Calculated properties

## H-terminated Si(100)-(2×1) (one H per dimer atom), one impact of a neutral 25 eV Ar atom, incident along the normal, on a line that passes 1.92 Å from Si 1.2 Å below the top and 0.14 Å from Si 2.5 Å below the top, slab at 0 K, depths below the host's highest atom, negative above it
r2SCAN molecular dynamics results
remark: one trajectory, not a mean
distance from the projectile to the nearest atom at 1.2 fs: 3.02 angstrom
distance from the projectile to the nearest atom at 7.1 fs: 2.81 angstrom
distance from the projectile to the nearest atom at 13 fs: 2.75 angstrom
distance from the projectile to the nearest atom at 19 fs: 2.77 angstrom
distance from the projectile to the nearest atom at 25.1 fs: 2.37 angstrom
distance from the projectile to the nearest atom at 31.7 fs: 1.98 angstrom

## amorphous SiO2 with 4.1 OH per nm², band of the umbrella of CH3 bonded to Si (one mode per cell) at the reacting site after the step O-H* + SiMe2(NMe2)2 → O-SiMe(NMe2)2* + CH4, 1.5 nm² cell
r2SCAN+rVV10 results
remark: one small patch, and a learned potential made the glass; the product may have lower forms
participation of the named motion in the band: 78 %

## isolated slab with 6 metal-atom layers built from bulk P21/c HfO₂ in the (001) orientation, with 3 H2O taken up on each face per 26 Å² cell
one-shot HSE06 on r2SCAN+rVV10 orbitals and geometries results
remark: this method missed its lab check; some molecules are loosely bound and turn easily; sensitive to the arrangement of H; the k-mesh can miss a band edge
ionisation energy from the bulk band edge (mean of both faces): 7.75 eV

## one Ru atom on free-standing graphene with a trivacancy
r2SCAN+rVV10 results
remark: this method missed its lab check
maximum binding energy over all sites, relative to the free atom (positive = bound): 8.13 eV
transition-state energy relative to the isolated atom, for passage through the sheet: -7.89 eV
formation energy at the most stable site, referenced to bulk Ru: -1.46 eV
transition-state energy for passing through the sheet, relative to bulk Ru: -1.22 eV
energy change from an adatom on the pristine sheet to the most stable site: -6.70 eV
E_TS for penetration vs. adatom on the pristine sheet: -6.45 eV

## an isolated pair of neutral Ca and I atoms, lowest electronic state found, relative to the separate atoms
scalar-relativistic CCSD(T) results
remark: not checked against measurements
V(r = 0.3 Å): 7063.4 eV
V(r = 0.35 Å): 4767.0 eV
V(r = 0.4 Å): 3354.9 eV
V(r = 0.45 Å): 2447.3 eV
V(r = 0.5 Å): 1835.7 eV
V(r = 0.6 Å): 1050.0 eV

## HfCl3 adsorbed on Si-terminated HfSi(210) (axes b < c < a)
r2SCAN+rVV10//rev-vdW-DF2 results
remark: the same calculation in rev-vdW-DF2 missed its lab check
adsorption energy ΔE_ads (exothermic negative): -4.02 eV
formation energy (reference species: Hf(s), HCl(g), H₂(g)): -6.83 eV

## clean TiN (100) facet, reaction WF6 → WF5* + F*, 1.16 nm² cell, gas at 10 Pa
transition-state theory on rev-vdW-DF2//r2SCAN+rVV10 results
remark: this method missed its lab check on sticking probabilities; the path was followed in a higher electronic state
log10(r_net / s⁻¹) per site at 150 °C, competing reactions neglected: 4.2
log10(r_net / s⁻¹) per site at 250 °C, competing reactions neglected: 4.1
log10(r_net / s⁻¹) per site at 350 °C, competing reactions neglected: 4.1
log10(r_net / s⁻¹) per site at 450 °C, competing reactions neglected: 4.1

## CNTi₂ (space group I4₁/amd, #141), interstitial Al (Alᵢ) diffusion, an ordered alloy
RPBE on r2SCAN geometries results
remark: not checked against measurements
E_m along [100]: 1.25 eV
activation energy for migration in three dimensions: 2.08 eV
E_sol of Al at the highest saddle point (μ_Al = E_bulk): 8.34 eV

## 3C-CSi (space group F4̄3m, #216), B_C defect, 3C polytype, charge +1, spin 1, about C3v symmetry, nucleus: Si with 4 C at 1.88 to 1.89 Å, 3.64 Å from the atom with the most spin, mean of 3 alike
r2SCAN on HSE06 geometries results
remark: the ground state is unsure; the isotropic part lacks core polarization
A_iso(²⁹Si): 4.22 MHz
silicon-29 dipolar hyperfine coupling constant (A∥ − A_iso)/2: -0.14 MHz

## body-centered cubic Mo, Ni_Mo–V_Mo, in the lowest form on its migration path
DFT-PBEsol results
remark: this method missed its lab check
P_min, lowest principal value of the elastic dipole tensor P_ij (P > 0 for expansion): -17.9 eV
P_2, elastic dipole tensor eigenvalue with P_1 ≤ P_2 ≤ P_3 (positive for expansion): -17.3 eV
highest principal component of the elastic dipole tensor, P_max (positive for expansion of the host): -17.3 eV

## short-circuited capacitor of tetragonal P4mm PbTiO₃(001) with Ir-terminated IrAl(001) electrodes, 16 cation planes thick, ending in TiO2 below and PbO above, CsCl-type IrAl strained to fit the film, abrupt single-domain model
LDA on r2SCAN+rVV10 geometries results
remark: not checked against measurements; the electrode is strained by up to 8.3%
energy difference between the two polarisation directions (upward minus downward): -0.20 J m⁻²

## AsGa (space group F4̄3m, #216), zinc on the gallium sublattice at the Ga-core 90° Shockley partial dislocation, Burgers vector 1/6⟨112⟩, line along ⟨110⟩, glide plane (111), core structure: glide set, with the double-period reconstruction, one defect per 16.0 Å of line
DFT-r2SCAN results
remark: this method missed its lab check in Si; includes the potential of a charged line, which depends on the cell
segregation energy to the dislocation with E_F at VBM + 0.21 eV, sign chosen so that positive means attraction: 0.68 eV
segregation energy to the dislocation with E_F at VBM + 0.82 eV, sign chosen so that positive means attraction: -0.05 eV

## cyclo[CH(SiH3)CHCHCHCH] adsorbed on Si-terminated IrSi(011) (axes b < a < c)
optB88-vdW//rev-vdW-DF2 results
remark: the same calculation in rev-vdW-DF2 missed its lab check; some starts fell apart, so it may be short-lived
adsorption energy ΔE_ads (exothermic negative): -1.57 eV
formation energy referenced to gas-phase SiH₄, CH₄ and H₂: 4.39 eV

## Hf₀.₅Zr₀.₅O₂ in the tetragonal P42/nmc structure with La replacing 6.25% of the cations, charge-balanced by vacancies on 1.56% of the O sites, clamped to the polar phase's (111) plane at 0% biaxial strain, in its own lowest orientation, one quasi-random Hf15Zr15La2O63 cell
DFT-r2SCAN results
remark: not checked against measurements; the tetragonal cell is distorted, and is tetragonal only on average
⟨ε_∞⟩: 4.84

## Al3/Ir(111), lowest form found, unreacted with the surface
RPBE results
remark: the same calculation in r2SCAN+rVV10 missed its lab check
−E_form per atom of the adsorbed cluster, relative to isolated adatoms (positive = stable): 0.17 eV
adatom detachment energy (one atom, final state an isolated adatom): 0.43 eV
formation energy per atom relative to the bulk metal: -0.96 eV
cohesive energy per atom of the adsorbed cluster, including its bonding to the surface, vs. free atoms (positive = bound): 4.11 eV

## HfN (space group Fm3̄m, #225), bound F–vacancy pair, with the vacancy on the N site,
DFT-r2SCAN results
remark: not checked against measurements
log₁₀ c_v for 50% F trapping at 100 °C (c_v in vacancies per host atom): -30.1
log₁₀ c_v for 50% F trapping at 400 °C (c_v in vacancies per host atom): -17.4
log₁₀ c_v for 50% F trapping at 800 °C (c_v in vacancies per host atom): -11.5

## B_Si defect 1.9 Å beneath the Co/Si-terminated (110) surface of CoSi₂
RPBE on rescaled rev-vdW-DF2 geometries results
remark: the same calculation in rev-vdW-DF2 missed its lab check on pure metals
substitution energy of B for Si (B referenced to gas-phase BH₃ minus 3/2 H₂, Si to solid Si): 0.27 eV
energy change on moving the impurity to this site from an equivalent site 3.8 Å below the surface: -0.25 eV

## SiBrCH3 adsorbed on Si-terminated NbSi2(10-12)
rev-vdW-DF2 results
remark: this method missed its lab check
formation energy referenced to gas-phase CH₄, SiH₄, HBr and H₂: -1.27 eV

## AlNi (space group Pm3̄m, #221), self-supporting film (orientation (111), thickness 0.41 nm), 5 atomic layers, both faces Al-terminated, 300 K, current along [1-21]
PBEsol on rescaled r2SCAN geometries results
remark: not checked against measurements
ballistic Landauer conductance per unit width at μ − E_F = -0.2 eV: 6.12 G₀/nm
ballistic Landauer conductance per unit width at μ − E_F = -0.1 eV: 5.60 G₀/nm
ballistic Landauer conductance per unit width at μ − E_F = +0.1 eV: 4.11 G₀/nm
ballistic Landauer conductance per unit width at μ − E_F = +0.2 eV: 3.32 G₀/nm

## loss of H⁺ from [Co(HO₂)(H₂O)₅]⁺ to give [Co(HO₂)(OH)(H₂O)₄] in water, ligand, in any protonation state: peroxide
ωB97M-V/C-PCM//B3LYP-D4 with no outer waters and a literature proton hydration energy results
remark: the same calculation in ωB97M-V/SMD missed its lab check
acid dissociation exponent at 25 °C: 11.0

## hydroxylated monoclinic ZrO2(-111), with 4.5 bridging OH per nm², reaction MoCl5 → MoCl4* + Cl* at a full inhibitor layer of acetic acid (bound by AcOH + OH* → C2H3O2* + H2O; 4.5 per nm²), 1.33 nm² cell, gas at 10 Pa
transition-state theory on rev-vdW-DF2//r2SCAN+rVV10 results
remark: not checked against measurements; a higher saddle may lie on the way; an unconfirmed saddle; other bonds change too; with estimated vibrations
Arrhenius E_a of the reaction from the adsorbed state at 400 °C: 1.04 eV
log10 of the surface reaction rate constant relative to the adsorbed state, k in s⁻¹, T = 400 °C: 2.8
log10 of the gross forward rate per site in s⁻¹ at 400 °C, not corrected for the reverse reaction: -6.1

## CH₂C(CH)CCH(a) → CH₂C(C)CCH(a) + H(a) on the (110) face of CsCl-prototype RuSi terminated by both Ru and Si
r2SCAN+rVV10//rev-vdW-DF2 results
remark: the same calculation in rev-vdW-DF2 missed its lab check; the surface itself rearranges
energy barrier for the surface reaction from the adsorbed initial state: 1.08 eV

## diamond-cubic Ge (space group Fd-3m), interstitial Li, charge +1, no free-carrier scattering, 1e20 defects/cm³
HSE06 (partly with r2SCAN force constants) + T-matrix and Boltzmann transport results
remark: the same calculation in r2SCAN missed its lab check on dopants that give free carriers
suppression of the phonon thermal conductivity at 300 K: 10 %
additional thermal resistivity at 300 K: 1.7 m K/kW

## the reaction CH2NH2* → CH2NH* + H* on Al-terminated Al3Ti(110)
r2SCAN+rVV10//rev-vdW-DF2 results
remark: the same calculation in rev-vdW-DF2 missed its lab check
energy barrier for the surface reaction from the adsorbed initial state: 1.10 eV